{"compound": "reaction SiF* → F* + Si* on Si-terminated C49-TiSi2(021) (axes a < c < b)", "method": "rev-vdW-DF2", "remark": "the surface itself rearranges", "F-Si distance in the transition state (breaking bond) [Å]": 2.17, "magnitude of the transition state's imaginary frequency (rigid slab) [cm-1]": 172, "net Bader charge on the adsorbate in the transition state [e]": -0.48, "zero-point correction to the forward barrier [eV]": -0.03}
{"compound": "SiH2F* -> SiH2* + F* on RhSi(011) with the MnP structure, Si-terminated, in the b < a < c setting", "method": "rev-vdW-DF2", "F-Si distance in the transition state (breaking bond) [Å]": 2.02, "magnitude of the transition state's imaginary frequency (rigid slab) [cm-1]": 106, "net Bader charge on the adsorbate in the transition state [e]": -0.16, "zero-point correction to the forward barrier [eV]": -0.02}